First-principles data

Bi2Ge3S6 [C2/m], electrons | r2SCAN + spin-orbit coupling (remark: The undoped crystal's own electrons and holes change the coefficient by 10 μV/K or more up to 10¹⁸ per cm³ at 300 K, up to 10¹⁹ at 600 K and up to 10²⁰ at 900 K, and the second set's often at heavier doping and lower temperature too. Those values hang on the gap, and on giving electrons and holes the same relaxation time. r2SCAN usually makes a gap too narrow. HSE06 gives these bands a gap of 0.38 eV) | maximum S²σ/τ at 300 K for abs(S) ≥ 100 μV/K 2.1 ×10¹⁰ W/(m K² s) | maximum S²σ/τ at 600 K for abs(S) ≥ 100 μV/K 5.5 ×10¹⁰ W/(m K² s)
LiAs [P21/c], electrons | r2SCAN + spin-orbit coupling (remark: The undoped crystal's own electrons and holes change the coefficient by 10 μV/K or more up to 10¹⁸ per cm³ at 600 K and up to 10¹⁹ at 900 K, and the second set's often at heavier doping and lower temperature too. Those values hang on the gap, and on giving electrons and holes the same relaxation time. r2SCAN usually makes a gap too narrow. HSE06 gives these bands a gap of 0.98 eV) | maximum PF/τ at 900 K 38 ×10¹⁰ W/(m K² s)